Simulation summary

Task: estimate the r2SCAN result for Ag₂Br₂Cl₂Hg (space group C2, #5).
Answer: lowest optical phonon at the zone centre (negative if imaginary) 14.48 cm⁻¹, mean electronic relative permittivity 3.892 and long-wavelength refractive index (mean over directions) 1.973

Task: estimate the HSE06 result for ordered PbS₀.₅Se₀.₅ (space group I4̄2d, #122).
Answer: lowest optical phonon at the zone centre (negative if imaginary) -32.17 cm⁻¹

Task: estimate the vdW-DF3-opt2 result for Al₂Pt₂TaV (space group P4̄m2, #115).
Answer: lowest optical phonon at the zone centre (negative if imaginary) 111.1 cm⁻¹

Task: estimate the r2SCAN result for scheelite-type calcium molybdate ((110) plane strained biaxially by -0.5%).
Answer: lowest optical phonon at the zone centre (negative if imaginary) 114.2 cm⁻¹

Q: What does r²SCAN+D3(BJ) give for LiLa2NbO6 (space group P21/c)?
A: The lowest optical phonon at the zone centre (negative if imaginary) is 72.59 cm⁻¹, the mean electronic relative permittivity is 4.622 and the long-wavelength refractive index (mean over directions) is 2.150.

Task: estimate the PBEsol result for Al₂CuNiPt₂ (space group R3m, #160).
Answer: lowest optical phonon at the zone centre (negative if imaginary) 59.03 cm⁻¹

Q: What does PBEsol give for ordered AlSb₀.₂₅P₀.₇₅ (space group P2₁, #4) (at the lattice parameters of Al₄SbAs₃)?
A: The lowest optical phonon at the zone centre (negative if imaginary) is 76.99 cm⁻¹.

Q: What does PET-OMat-S (machine-learned potential) give for TaHfWMo (space group P4mm)?
A: The lowest optical phonon at the zone centre (negative if imaginary) is 93.50 cm⁻¹.